Simulation summary

Fe2Co3Ge (P-3m1)
functional: DFT (PBEsol)
heat of formation: -0.1 eV/atom

AgInMg2S4 (I-42m, no. 121)
functional: DFT (LDA)
remark: doubtful: it includes the strain energy of another functional's geometry
heat of formation: -1.1 eV/atom

BeCd3S4 (I-42m)
functional: r2SCAN+rVV10
heat of formation: -0.9 eV/atom

Ca2Ni3O8 (C2/m)
functional: DFT (r2SCAN)
heat of formation: -1.7 eV/atom

In5GaSb6 (C2)
functional: MACE-MPA-0 (machine-learned potential)
heat of formation: -0.1 eV/atom

Al4Cu4S4Se3Te (Pm, no. 6)
functional: hybrid DFT (HSE06)
heat of formation: -0.8 eV/atom

Ge3MoPt2 (Pmc2_1, no. 26)
functional: hybrid DFT (HSE06)
remark: doubtful: it includes the strain energy of another functional's geometry
heat of formation: -0.5 eV/atom

Al2AsSb (R-3m)
functional: PET-OMat-S (machine-learned potential)
heat of formation: -0.1 eV/atom